Computed values

* bare Ru(0001), reacted SiH2(NEt2)2 (split into C8H20N2Si (on Ru) and 2 × H (on Ru)), coverage 0.63 per nm²: r2SCAN on r2SCAN+rVV10 geometries (remark: other products may be lower) work function of the adsorbate-covered surface 3.88 eV